Crystal; Space group; Functional; Result
rhombohedral In₃GaAs₂Bi₂; No. 160; GGA-PBE; lowest optical phonon at the zone centre (negative if imaginary) 23.78 cm⁻¹
tetrataenite (NiFe); -; CHGNet 0.3.0 (machine-learned potential); lowest optical phonon at the zone centre (negative if imaginary) 128.8 cm⁻¹
AlCu; P4/mmm; MACE-MPA-0 (machine-learned potential); lowest optical phonon at the zone centre (negative if imaginary) 190.3 cm⁻¹
cubic Al₃BP₄; No. 215; GGA-PBE; "lowest optical phonon at the zone centre (negative if imaginary) 156.5 cm⁻¹; mean electronic relative permittivity 9.279"